Computed values

We ran harmonic transition-state theory on RPBE//rev-vdW-DF2 on CH3C(CH3)OH* → CH3C(CH3)O* + H* on Co(0001) and found that its log10(k1/s⁻¹), forward step, T = 200 °C is 6.9, its log10(k1/s⁻¹), forward step, T = 300 °C is 8.0, its log10(k1/s⁻¹), forward step, T = 400 °C is 8.8 and its common logarithm of the rate constant of the back reaction in s⁻¹ per site, at 300 °C and unit coverages is 1.0.

When an O atom (neighbours Ga at 1.86 Å (which has 4 O), In at 2.11 Å (5 O), In at 2.17 Å (5 O)) in amorphous In-Ga oxide (In:Ga = 1:1) (defect-free, quenched sample 2, 1 eV broadening, energy scale calibrated to ZnO's measured peak) is calculated with LAK with a full core hole on r2SCAN geometries (remark: such values missed their lab check; a learned potential made the glass), the O K-edge onset energy (σ = 0.25 Mb) is 531.74 eV, the center of mass of the O K-edge XAS spectrum between 528 and 548 eV is 538.20 eV, the 1st peak energy in O K-XANES (of 3 peaks) is 533.7 eV, the O K-edge absorption peak energy (2nd of 3 peaks) is 537.4 eV and the energy of the 3rd of 3 peaks in the O K-edge XAS spectrum is 544.9 eV.

When (cyclopentadienyl)tris(dimethylamido)hafnium adsorbed on a full inhibitor layer of 1,2,4-triazole (bound by triazole + OH* → C2H2N3* + H2O; 3.4 per nm²) on non-crystalline SiO2 with 4.1 surface OH groups per square nanometer (1.45 nm² cell) is calculated with transition-state theory on ωB97M-V//r2SCAN+rVV10 (remark: not checked against measurements; one patch of a glass that a learned potential made; the slab has a lower form; with estimated vibrations), the Arrhenius activation energy for molecular desorption (250 °C) is 0.92 eV, the 150 °C rate constant for desorption as the intact molecule, as log10(k/s⁻¹) is 8.1, the 250 °C rate constant for desorption as the intact molecule, as log10(k/s⁻¹) is 10.3 and the 350 °C rate constant for desorption as the intact molecule, as log10(k/s⁻¹) is 11.7.

We ran LAK ΔSCF on r2SCAN geometries on a Ga atom (neighbours O at 1.84, 1.85, 1.86 and 1.88 Å; nearest metal Ga at 2.87 Å; 2.15 Å from the defect) at an O vacancy (charge +2; the missing O was bonded to 4 Ga; nearest metals Ga at 2.1 Å, Ga at 2.1 Å, Ga at 2.1 Å, Ga at 2.2 Å and Ga at 3.3 Å) in amorphous oxide of In and Ga in the atomic ratio 1:2 (remark: not checked against measurements; a learned potential made the glass; without the cell's charged background, about 0.2 eV higher per unit of positive charge) and found that its ΔEB(Ga 2p) with respect to the pristine-film Ga average is 0.67 eV.